Q: What does optB88-vdW//rev-vdW-DF2 give for the reaction CCCHCHO* → CHCHCC* + O* on Ir(100) (remark: the same calculation in rev-vdW-DF2 missed its lab check)?
A: The activation barrier relative to the adsorbed reactant is 0.84 eV.

Q: What does PBEsol + Landauer transport give for the bcc Mo(110) / Ca-terminated CrB-type CaSi(010) junction (stack order bottom → top, 15:6 coincidence-lattice match, strained by at most 0.5%, twist angle 19° between consecutive crystals' close-packed rows) (remark: the same calculation in r2SCAN missed its lab check on sharp joins of pure metals; an idealized interface; a layer is distorted or partly rebuilt; may not be converged; sensitive to the cell, as the crystal has few channels; a lower structure may exist)?
A: The resistance-area product is 10.6 fΩ m², the R̄ (incident from the upper CaSi) is 62.2 % and the Landauer conductance per unit area is 0.07378 ×10¹⁵ S/m².

Task: estimate the rev-vdW-DF2//r2SCAN+rVV10 result for the reaction OH* + H2O2 → OOH* + H2O (surface group's replacement) on hydroxylated α-Al2O3(0001), with 15.3 bridging OH per nm² (1.37 nm² cell) (remark: not checked against measurements; a lower path may exist; the product isn't quite the equation's).
Answer: E_act (adsorbed reactants → TS) 2.75 eV, ΔE‡ relative to separated reactants 1.98 eV and reverse barrier from the adsorbed products 0.90 eV

Task: estimate the HSE06-D3(BJ)//r2SCAN+rVV10 result for the reaction AsH3(g) → AsH2* + H* (dissociative adsorption; AsH2 goes to the In atom and H to the P atom) at two top atoms that face each other across a trough (bare In and bare P) on clean InP(110) (1.47 nm² cell) (remark: not checked against measurements).
Answer: adsorption energy prior to reaction (negative values indicate binding) -0.80 eV and E(product) − E(separated reactants) -0.90 eV

Task: estimate the HSE06 (relaxed in HSE06) result for the F_O defect in a-Ga-Zn-O (Ga/Zn = 5/1) (at the position of a host O atom formerly bound to Ga (1.84 Å), Ga (1.88 Å) and Ga (1.90 Å)) (remark: a learned potential made the glass; not checked against measurements; one site in one model).
Answer: Fermi level, counted upwards from the conduction band minimum, at which the ion takes two electrons and parts into a neutral O vacancy and a distant ion (charge +1) 0.18 eV

Task: estimate the r2SCAN+rVV10 result for an unsupported 5-cation-layer Hf0.5Zr0.5O2 (111) slab cleaved from the monoclinic P21/c phase (layered Hf/Zr ordering, 3 adsorbed NH3 per face, 49 Å² surface cell) (remark: not checked against measurements).
Answer: ⟨M–O⟩ bond length of 4-coordinated surface O atoms 2.20 Å and mean QTAIM charge of surface O with 4 nearest-neighbour cations -1.35 e

Task: estimate the LDA result for polar o-phase (Pca21) ZrO2 containing uncompensated O vacancies at a site concentration of 3.12% ((001) film at 0% biaxial strain, Zr32O62 cell, lowest unconstrained path found for polarization reversal in 32 formula units) (remark: not checked against measurements; a path that begins at a vacancy wasn't tried).
Answer: polarization switching barrier 34.4 meV per formula unit

Task: estimate the HISS + transition-state theory with r2SCAN prefactors result for amorphous indium silicon oxide (In:Si = 14:1 in atomic ratio) with interstitial hydrogen (per-site values, averaged) (remark: a learned potential made the glass; not checked against measurements).
Answer: log10 proton-transfer rate constant (s⁻¹) at 100 °C, O–H···O → O···H–O, lowest-barrier hop, q = +1 4.8, log10 proton-transfer rate constant (s⁻¹) at 250 °C, O–H···O → O···H–O, lowest-barrier hop, q = +1 7.1 and log10 proton-transfer rate constant (s⁻¹) at 400 °C, O–H···O → O···H–O, lowest-barrier hop, q = +1 8.4

Task: estimate the ωB97M-V/SMD//B3LYP-D4 result for Si–Ge bond cleavage in SiH2(GeH3)-GeH3 (a cluster model of SiGe) by OH⁻ in aqueous solution (no extra explicit H2O, [etchant] = 1 M, associative mechanism) (remark: this method missed its lab check; with so few waters the separated reactants lie too high, so the etchant seems too reactive).
Answer: reactant-complex free energy at 25 °C, referenced to the free reactants 15.6 kJ/mol, first transition-state free energy referenced to the reactants at infinite separation (silicon–oxygen bond formation, 25 °C) 27.4 kJ/mol, ΔG for forming the first intermediate, an adduct, from the separate reactants at 25 °C -15.3 kJ/mol, ΔG of TS2 vs. separated reactants (Si–Ge cleavage, 25 °C) -13.3 kJ/mol, ΔG(IM2) relative to isolated reactants (bond cleaved, new group on central atom, T = 25 °C) -49.8 kJ/mol and G(TS3, H transfer) − G(isolated reactants) at 25 °C -24.3 kJ/mol

Task: estimate the r2SCAN result for an In atom (neighbours O at 2.17, 2.20, 2.20, 2.23, 2.30 and 2.45 Å; nearest metal In at 3.03 Å) in a-InZnO (In:Zn = 1:1) (non-defective cell, melt-quench realization 5) (remark: not checked against measurements; a learned potential made the glass).
Answer: initial-state indium 1s core-electron binding energy minus its mean value in the film without defects 0.50 eV

Q: What does PBEsol ΔSCF on r2SCAN+rVV10 geometries give for a surface Si atom (bonded to 3 Si, and to C of the adsorbate; 1.9 Å below the adsorbate-free surface's top heavy atom) beside reacted AlMeCl2 (split into AlCl3 (with Cl from the slab, with no bond to the surface) and CH3 (on Si)) on Si(100)-(2×1):Cl with Cl–Si–Si–Cl dimers (at a coverage of 0.85/nm²) (remark: its lab check passed, but had no case like this; other products may be lower)?
A: The Si 2p3/2 binding energy (referenced to the vacuum level of the adsorbate-free surface, calibrated to one measured line) is 105.26 eV and the ΔBE(Si 2p3/2) vs. the substrate peak is 0.25 eV.

Task: estimate the LAK on r2SCAN geometries result for an O atom (bonded to 1 In and 2 Ga; to 1 In and 3 Ga without the defect; 2.75 Å from the defect) at an O vacancy holding one H (charge -1; as H on metal; the missing O was bonded to 1 In and 2 Ga; nearest metals Ga at 1.7 Å, In at 1.9 Å, Ga at 2.1 Å, Ga at 3.1 Å and Ga at 3.6 Å) in a-InGaO (In:Ga = 1:5) (remark: such values missed their lab check; a learned potential made the glass; metals trap two of the electrons, and in HSE06 such forms are almost never as stable as charge +1).
Answer: oxygen-17 quadrupolar coupling C_Q 4.16 MHz

Q: What does B3LYP-D4/C-PCM with no outer waters give for Ni(H2PO4)3(H2O)3⁻ (aq) (octahedral, triplet, ligand bound by 3 phosphoryl O, protonated at phosphoryl O ×6; ligand, in any protonation state: phosphate)?
A: The max. harmonic vib. freq. is 3831 cm⁻¹.

Q: What does rev-vdW-DF2 give for the reaction WBr5* → WBr4* + Br* on Si-terminated tetragonal WSi2(112) precovered with 6.4 Cl per nm² (1.24 nm² cell) (remark: the layer has a lower arrangement that the search missed; the surface itself rearranges; the layer rearranges into a higher form than its reference, and a lower one may exist; may include a further rebuilding of the surface)?
A: The W–Br distance in the transition state, breaking bond is 3.58 Å, the TS imaginary mode frequency with a frozen slab (absolute value) is 16 cm⁻¹, the q_ads(TS), net Bader charge is -0.37 e and the ΔZPE‡ (forward) is 0.00 eV.

Task: estimate the LAK on r2SCAN geometries result for a Zn atom (bonded to 4 O; 3.36 Å from the defect) at an O vacancy holding one H (charge -1; as H on metal; the missing O was bonded to 2 Ga and 1 Zn; nearest metals Zn at 1.7 Å, Ga at 1.7 Å, Ga at 2.1 Å, Zn at 3.4 Å and Ga at 3.5 Å) in a-GaZnO (Ga:Zn = 1:1) (remark: such values missed their lab check; a learned potential made the glass; metals trap two of the electrons).
Answer: ⁶⁷Zn quadrupole coupling C_Q (eQV_zz/h) 27.6 MHz

Q: What does PBEsol ΔSCF on r2SCAN+rVV10 geometries give for a Si atom (bonded to F and 3 C) of intact adsorbed SiMe3F on bare Mo(110) (coverage 0.89 per nm²) (remark: its lab check passed, but had no case like this; at best metastable, as a reacted form is lower; the hole is probably overscreened in this small cell)?
A: The Si 2p3/2 core-level binding energy relative to E_F (calibrated against one experimental peak) is 101.81 eV.

Task: estimate the ωB97M-V//ωB97X-D3(BJ) result for the reactant adduct of the vapor-phase abstraction step Ga(C2H5)3 + NH2 → Ga(C2H4)(C2H5)2 + NH3 (spin doublet) (remark: not checked against measurements).
Answer: enthalpy change from the free reactants at 298 K -121.1 kJ/mol

Q: What does PBEsol on HSE06 geometries give for the W–C complex (W_Hf–C_O) in monoclinic hafnium(IV) oxide in P21/c (charge +1, spin 1/2, on the O site with 4 Hf at a mean 2.20 Å, about C1 symmetry, nucleus: Hf with 6 O at 2.03 to 2.23 Å and 1 C at 2.44 Å, 2.44 Å from the atom with the most spin) (remark: hardly checked against measurements for such a metal; this charge is never the stable one; the isotropic part lacks core polarization)?
A: The isotropic hyperfine coupling constant of ¹⁷⁷Hf is 30.5 MHz and the ¹⁷⁷Hf anisotropic hyperfine parameter b (A∥ = a + 2b) is 7.48 MHz.

Task: estimate the r2SCAN result for Si dangling bond back-bonded to two N and one O near the Si4O5N2/Si(001) interface (1.9 Å into the amorphous Si4O5N2 from interface 1, total charge 0, reaction: Si• + H2S → Si-SH + H) (remark: one path at one site in one model; not checked against measurements).
Answer: initial-state energy relative to the isolated neutral dangling bond and gas-phase H2S -0.15 eV, transition-state energy relative to the isolated neutral dangling bond and gas-phase H2S 0.45 eV and energy of the reaction-path end point relative to the neutral dangling bond and H2S at infinite separation 0.41 eV

Q: What does r2SCAN give for a Zn atom (bonded to 5 O; 2.13 Å from the defect) at an O vacancy (charge +2; the missing O was bonded to 3 In and 1 Zn; nearest metals Zn at 2.1 Å, In at 2.4 Å, In at 2.5 Å, In at 2.6 Å and In at 3.1 Å) in a-InZnO (In:Zn = 5:1) (remark: not checked against measurements; a learned potential made the glass; without the cell's charged background, about 0.2 eV higher per unit of positive charge; with the core hole its sign may differ)?
A: The initial-state zinc 1s core-electron binding energy minus its mean value in the film without defects is 0.03 eV and the initial-state Zn 1s core-level shift (CLS) from the same atom's binding energy in the pristine structure is 0.00 eV.

Q: What does DD-RSH-CAM give for Pt replacing Al (Pt_Al) in ordered Ga0.25Al0.75P in P-43m (atomically ordered alloy)?
A: The minimum stable charge q_min is -2 e.

Task: estimate the PBEsol ΔSCF on HSE06 geometries result for an O atom (bonded to 1 Al at 1.81 Å and 2 Hf at 2.16 to 2.33 Å; bonded to the added Al; 1.9 Å into the monoclinic HfO2 from the interface) at an O vacancy with 2 Al in place of 2 Hf beside it (charge 0; 1.3 Å into the monoclinic HfO2 from the interface) in a stack of m-HfO2(001)/a-SiO2 heterostructure (remark: atoms' shifts narrowly missed their lab check; one small model of the interface).
Answer: ΔE_B(O 1s) relative to the same atom in the defect-free system -0.10 eV, O 1s core-level shift in the initial-state approximation, with respect to the same atom in the absence of the defect -0.23 eV and core-hole screening contribution to the O 1s shift with respect to the same atom in the absence of the defect 0.13 eV

Task: estimate the rev-vdW-DF2//r2SCAN+rVV10 result for the reaction Ga* + 3 F* + 3 H2O(g) → Ga vacancy + Ga(OH)3(g) + 3 HF(g) at a top Ga atom (originally bonded to 5 F) on GaF3(01-12) surface at its five-coordinated site (simulation cell with a 2.01 nm² cross-section parallel to the surface) (remark: r2SCAN+rVV10 missed its lab check on which materials etch).
Answer: overall reaction energy, normalised to the number of atoms removed 4.35 eV

Q: What does HSE06 on r2SCAN geometries give for interstitial La in amorphous La2Si2O7 (E_F halfway between the valence and conduction band edges) (remark: not checked against measurements; a learned potential made the glass)?
A: The ground-state charge state is 3 e.